Computed values

| crystal | case | functional | remark | log10 uptake rate on Ru(0001) minus log10 uptake rate on SiOCH at 150 °C | log10 uptake rate on Ru(0001) minus log10 uptake rate on SiOCH at 250 °C | log10 uptake rate on Ru(0001) minus log10 uptake rate on SiOCH at 350 °C |
|---|---|---|---|---|---|---|
| bare Ru(0001) versus methylated amorphous SiO2 (a model of SiOCH), with 2.8 Si-CH3 and 1.4 OH per nm² | initial uptake of bis(2,4-dimethylpentadienyl)ruthenium after the inhibitor (dimethylamino)trimethylsilane (100 Pa; a layer with a one-molecule gap in each cell wherever it stays, which leaves SiOCH with none), precursor at 10 Pa | transition-state theory on rev-vdW-DF2//r2SCAN+rVV10 (no better than guessing on published processes) | this method missed its lab check on sticking probabilities; first steps on ideal surfaces, not a film's selectivity; one patch of a glass that a learned potential made; the slab may have a lower form; this approach missed its lab check on selectivity; uptake on Ru(0001) may be too high; uptake on SiOCH may be too low | 11.5 | 10.2 | 9.3 |